Calculations on CdHg2S2Se in C2, #5 with r2SCAN meta-GGA yield a CBM effective mass of 0.45 m₀.
Calculations on BaAgBiS3 in P21/m, #11 with SCAN+rVV10 yield a CBM effective mass of 0.39 m₀.
Calculations on Zr2TiS3H3Br3 in Cm with rSCAN yield a CBM effective mass of 1.38 m₀.
With r2SCAN meta-GGA, we obtain for LaYSe4 in C2/m, #12 a CBM effective mass of 0.91 m₀.
Calculations on RbKSc2S4 in P-6m2, #187 with WC yield a CBM effective mass of 0.66 m₀.
With r2SCAN meta-GGA, we obtain for CsClI6 in R-3m, #166 a CBM effective mass of 0.38 m₀.
Calculations on AcCuF6 in C2/m, #12 with SCAN+rVV10 (remark: doubtful) yield a CBM effective mass of 3.12 m₀.
Calculations on MgZnGe2As4 in Pc with r2SCAN+rVV10 yield a CBM effective mass of 0.08 m₀.
Calculations on Cd2Sc2O5 in R3m, #160 with DFT (PBEsol) yield a CBM effective mass of 0.31 m₀.
Calculations on Sr3Sc2O5Te in P4/mmm, #123 with DFT-LDA yield a CBM effective mass of 0.45 m₀.
Calculations on NaYRuH6 in F-43m, #216 with r2SCAN meta-GGA yield a CBM effective mass of 0.66 m₀.
With DFT-LDA, we obtain for Rb2TiBr2Cl4 in I4/mmm, #139 (remark: doubtful) a CBM effective mass of 2.05 m₀.
Calculations on CdSn2ZnO4 in Pm, #6 with rSCAN yield a CBM effective mass of 0.27 m₀.
With r2SCAN+D4, we obtain for K2SCl4Br2 in I4/m a CBM effective mass of 0.55 m₀.
With DFT-LDA, we obtain for CdMg3ZnSTe4 in Cm a CBM effective mass of 0.13 m₀.
Calculations on CdGe2Cl6 in C2/m with rVV10 yield a CBM effective mass of 0.73 m₀.
Calculations on Li3LuSc2Te6 in P-31m with r2SCAN meta-GGA yield a CBM effective mass of 0.58 m₀.
Calculations on Li4TeSeS4 in C2/m, #12 with optB88-vdW yield a CBM effective mass of 0.43 m₀.
Calculations on NaSr2SbO in P4/mmm, #123 with TASK yield a CBM effective mass of 0.25 m₀.
With r2SCAN meta-GGA, we obtain for Pt4SeS3 in I-42m, #121 a CBM effective mass of 0.96 m₀.
With DFT (PBEsol), we obtain for KSrAs in F-43m a CBM effective mass of 0.19 m₀.
Calculations on Ag2Bi2S3Se in C2, #5 with DFT (PBEsol) (remark: doubtful) yield a CBM effective mass of 0.14 m₀.
Calculations on AgCd2GaSeS3 in Cm with r2SCAN meta-GGA yield a CBM effective mass of 0.15 m₀.
With HLE17, we obtain for BaZn2O3 in Immm, #71 a CBM effective mass of 0.35 m₀.